formula; system; functional; remark; result
wurtzite-type GaN containing Zr at 12.5% of cation sites and charge-balancing cation vacancies at 4.17% of cation sites; fully relaxed Ga₄₀Zr₆N₄₈ supercell, one special quasi-random structure; r2SCAN+rVV10; not checked against measurements; "static dielectric tensor component ε11 = ε22 at constant strain (3 ∥ c) 10.45; static relative permittivity εr along c at constant strain 14.72"
amorphous Al₂O₃ with 7.2 OH per 100 Å² of surface; reaction O-H* + HfCpCl3 → O-HfCl3* + CpH (HfCpCl3 = trichloro(cyclopentadienyl)hafnium), A = 1.11 nm² per cell; r2SCAN+rVV10; "not checked against measurements; one patch of a glass that a learned potential made; other bonds change too; the slab has a lower form"; "reaction energy to the adsorbed products, relative to the separated reactants -1.05 eV; reaction energy from the separated reactants to the separated products -0.59 eV; product desorption energy 0.47 eV"